Q: What does r2SCAN meta-GGA give for LaIrInGa₄ (P4/mmm, no. 123)?
A: The field gradient Vzz (Ir) is 1.67 ×10²¹ V/m² and the field gradient's asymmetry (Ir) is 0.00.

Task: estimate the HSE06+SOC result for hole carriers in KCuThS₃ (Cmcm, no. 63).
Answer: highest power factor over relaxation time (300 K) 14 ×10¹⁰ W/(m K² s), highest power factor over relaxation time (600 K) 30 ×10¹⁰ W/(m K² s) and highest power factor over relaxation time (900 K) 36 ×10¹⁰ W/(m K² s)